DFT results

Formula & System & Functional & Remark & Most negative segregation energy from an interstitial site in bulk RuAl (negative if segregation is favoured) [eV] \\
\hline
interstitial H at the Σ7 (321)[-111] symmetric tilt grain boundary in CsCl-type RuAl & solute concentration at the boundary of 1 atom/1.00 nm² & r2SCAN meta-GGA & not checked against measurements & -0.45 \\
RuAl(110) / TiN(111) (N-terminated) coincidence interface containing interstitial H & A = 1.64 nm² per solute, coincidence lattice of 13:21 surface meshes, azimuthal rotation 11.3°, TiN strained by 1.7% and -1.2% & RPBE & not checked against measurements; an idealized interface, with no sites tried inside the TiN & -0.24 \\